Relaxed structures from a DFT study of the aqueous cleavage of the Si-O bond of Si(OH)3-OTi(OH)3 (a cluster model of a silicate of Ti) by water (helped by H3PO4); 3 further explicit waters

They can include metastable forms and fragments. Learned potentials proposed many of the starting structures.

An intermediate (17 H, 15 O, 1 P, 1 Si and 1 Ti atoms, singlet), relaxed in B3LYP-D4 in a continuum of water:
35
pbc="F F F"
O -0.47 2.775 -0.005
Ti 1.302 2.596 0.365
O 1.885 4.11 1.216
O 2.259 2.208 -1.204
O 1.457 1.149 1.339
Si 0.75 -0.367 1.93
O 1.536 -1.169 0.653
O -0.829 0.215 1.661
O 1.445 -0.166 3.439
O -1.941 1.138 -1.661
O -1.734 -3.177 1.175
P -2.165 -2.512 -0.174
O -2.477 -0.988 0.12
O -0.846 -2.557 -1.043
O -3.331 -3.177 -0.793
O -0.313 -0.658 -2.801
O 2.003 -0.281 -1.679
O 0.083 -1.93 2.441
H -1.001 2.217 -0.628
H 2.435 4.114 2.016
H 2.452 2.862 -1.895
H 1.832 -0.64 -0.723
H -0.869 1.129 1.327
H 1.929 0.667 3.529
H -2.678 1.554 -2.134
H 1.39 -2.127 0.633
H -2.341 0.443 -1.097
H -1.829 -0.528 0.768
H -0.73 -1.869 -1.763
H -0.924 0.086 -2.553
H -0.408 -0.807 -3.755
H 2.151 0.732 -1.582
H 1.137 -0.409 -2.189
H -0.977 -2.684 1.695
H -0.182 -1.951 3.371

An intermediate (17 H, 15 O, 1 P, 1 Si and 1 Ti atoms, singlet), relaxed in B3LYP-D4 in a continuum of water:
35
pbc="F F F"
O 1.241 3.892 0.182
Ti -0.045 2.598 0.364
O 0.576 1.5 -1.407
O -1.877 0.976 0.166
O 0.722 1.349 1.312
Si 1.278 -0.342 1.494
O 2.077 -0.172 0.012
O -0.328 -0.89 1.459
O 1.987 0.004 2.968
O -1.24 3.433 1.507
O 1.345 -3.529 -0.311
P -0.104 -3.434 -0.879
O -1.053 -3.02 0.297
O -0.232 -2.595 -2.101
O -0.539 -4.912 -1.257
O -1.383 -0.172 -2.221
O -1.252 3.512 -1.324
O 1.867 -2.018 1.594
H -0.443 -5.566 -0.543
H -0.125 0.955 -1.85
H -2.762 1.335 0.33
H -1.699 4.341 -1.085
H -0.982 -0.207 1.187
H 1.836 0.915 3.257
H 2.173 3.731 0.401
H 2.55 -0.952 -0.31
H -1.784 2.929 2.133
H -0.773 -2.161 0.801
H -1 -1.089 -2.195
H -1.902 0.529 -0.717
H -1.9 -0.107 -3.037
H 1.232 0.837 -1.059
H -0.76 3.701 -2.139
H 1.575 -2.916 0.527
H 1.723 -2.454 2.446

An intermediate (17 H, 15 O, 1 P, 1 Si and 1 Ti atoms, singlet), relaxed in B3LYP-D4 in a continuum of water:
35
pbc="F F F"
O -0.488 -3.504 -1.29
Ti 0.63 -1.778 -0.52
O 2.111 -2.699 -1.113
O 0.298 -1.083 -2.654
O 1.25 -0.095 -0.267
Si 1.251 1.535 -0.36
O 0.653 1.556 -1.995
O 2.658 2.38 -0.591
O -0.033 2.38 0.321
O 0.559 -2.316 1.202
O -1.628 0.173 4.413
P -1.154 0.289 2.888
O 0.279 -0.196 2.85
O -1.184 1.865 2.649
O -2.122 -0.411 1.977
O 1.907 1.417 1.539
O -2.061 0.894 -2.087
O -1.379 -1.128 -0.443
H -0.096 -4.38 -1.146
H -1.414 -3.562 -1.004
H 0.879 -1.493 -3.313
H 0.785 2.357 -2.522
H 2.826 2.666 -1.5
H -0.712 2.652 -0.314
H 0.467 -1.6 1.891
H -2.582 1.568 -1.626
H -2.584 0.297 4.545
H 2.326 -2.862 -2.044
H -0.771 2.124 1.774
H -1.663 -0.852 0.48
H 1.973 2.257 2.022
H -1.15 1.263 -2.141
H 1.335 0.804 2.097
H 0.509 -0.117 -2.659
H -1.674 -0.403 -1.058

The products' complex (17 H, 15 O, 1 P, 1 Si and 1 Ti atoms, singlet), relaxed in B3LYP-D4 in a continuum of water:
35
pbc="F F F"
O 1.987 3.053 2.358
Ti 0.679 1.847 2.064
O 1.403 0.161 2.255
O -0.733 2.014 3.233
O 0.029 1.926 0.382
Si 2.364 -0.406 -1.23
O 1.336 -1.684 -1.06
O 3.163 -0.265 0.18
O 1.551 0.953 -1.647
O -2.966 0.457 3.259
O -0.417 -1.633 0.905
P -1.839 -1.18 0.368
O -1.835 0.211 -0.17
O -2.299 -2.245 -0.692
O -2.803 -1.423 1.56
O -0.531 0.553 -3.486
O -0.712 -2.022 -2.773
O 3.408 -0.623 -2.464
H 2.281 3.752 1.75
H 0.78 -0.569 2.058
H -0.699 2.572 4.028
H 0.682 -1.882 -1.783
H 2.622 -0.13 0.997
H 1.039 1.4 -0.924
H -2.872 -0.647 2.244
H -3.708 1.046 3.049
H -2.159 1.033 3.239
H -0.732 1.299 0.152
H -1.76 -2.211 -1.547
H -0.234 0.747 -4.388
H 0.232 0.783 -2.908
H -0.72 -1.102 -3.16
H -0.73 -2.644 -3.515
H 0.293 -1.682 0.193
H 3.899 -1.456 -2.529

The products' complex (17 H, 15 O, 1 P, 1 Si and 1 Ti atoms, singlet), relaxed in B3LYP-D4 in a continuum of water:
35
pbc="F F F"
O -0.659 -0.618 -0.518
Ti 0.162 -1.301 1.466
O -1.766 -2.821 -1.67
O 1.588 -1.982 0.473
O 0.394 -2.109 3.092
Si 2.54 1.233 -1.279
O 2.499 2.469 -0.209
O 3.564 1.661 -2.483
O 1.019 1 -1.874
O 3.157 -0.154 -0.701
O -0.812 2.945 -1.39
P -1.202 2.716 0.141
O -2.095 1.511 0.284
O 0.055 2.715 0.982
O -2.106 3.991 0.456
O 0.774 0.327 1.775
O -1.103 -3.021 0.947
O -1.81 -0.504 2.053
H -1.321 0.108 -0.377
H -1.621 4.834 0.488
H 1.619 -2.903 0.171
H 1.639 2.638 0.249
H 3.58 2.588 -2.763
H 0.463 0.296 -1.451
H 2.576 -0.839 -0.272
H -1.378 -3.13 0.003
H -2.698 -2.841 -1.941
H -1.281 -3.297 -2.363
H -2.554 -1.113 1.925
H 0.487 1.258 1.532
H -0.126 2.293 -1.699
H -0.781 -3.884 1.251
H -1.092 -1.316 -1.067
H 0.316 -3.066 3.237
H -2.027 0.315 1.532

The reactants' complex (17 H, 15 O, 1 P, 1 Si and 1 Ti atoms, singlet), relaxed in B3LYP-D4 in a continuum of water:
35
pbc="F F F"
O 0.533 1.598 0.021
Ti 1.887 0.186 0.704
O 3.286 0.95 0.32
O 0.115 -1.238 1.815
O 1.539 -0.947 -0.761
Si 0.624 -1.612 -1.904
O -0.461 -2.71 -1.365
O -0.268 -0.442 -2.669
O 1.635 -2.375 -2.949
O -1.05 1.353 3.078
O -2.01 1.187 0.533
P -2.662 -0.015 -0.102
O -2.103 -1.359 0.294
O -2.673 0.117 -1.688
O -4.215 0.095 0.26
O 2.852 -1.357 1.853
O 1.52 1.114 2.586
O 0.802 2.055 -2.642
H 0.625 1.835 -0.936
H -4.749 -0.666 -0.027
H -0.72 -1.293 1.284
H -1.15 -2.329 -0.761
H 0.148 0.449 -2.769
H 1.248 -2.837 -3.707
H -1.48 1.297 2.188
H -1.346 2.193 3.46
H -0.443 1.437 0.197
H -0.167 -0.933 2.689
H -1.79 -0.099 -2.111
H 3.676 -1.736 1.507
H 2.256 -2.1 2.05
H 1.988 1.952 2.729
H 0.551 1.273 2.819
H 0.284 2.77 -3.046
H 1.713 2.186 -2.95

The reactants' complex (17 H, 15 O, 1 P, 1 Si and 1 Ti atoms, singlet), relaxed in B3LYP-D4 in a continuum of water:
35
pbc="F F F"
O 0.773 1.225 0.01
Ti 1.688 -0.339 1.126
O 3.288 0.27 0.505
O -0.317 -0.753 1.867
O 1.269 -1.558 -0.195
Si 0.392 -2.173 -1.405
O -0.055 -0.976 -2.454
O 1.333 -3.301 -2.131
O -0.993 -2.886 -0.918
O -0.998 2.254 2.552
O -1.853 1.619 0.011
P -2.627 0.431 -0.494
O -2.366 -0.871 0.231
O -2.405 0.221 -2.056
O -4.169 0.838 -0.418
O 2.339 -1.379 2.478
O 1.472 1.258 2.574
O 1.602 1.162 -2.602
H 1.08 1.278 -0.926
H -4.788 0.125 -0.652
H -1.109 -0.797 1.255
H 0.583 -0.234 -2.607
H 0.98 -3.771 -2.901
H -1.636 -2.257 -0.501
H -1.102 3.211 2.661
H -1.393 2.044 1.671
H -0.214 1.361 0.002
H -0.614 -0.265 2.65
H -1.536 -0.23 -2.27
H 1.814 -1.78 3.188
H 3.435 0.689 -0.357
H 0.575 1.71 2.58
H 1.648 0.988 3.489
H 2.547 1.004 -2.757
H 1.355 1.881 -3.206
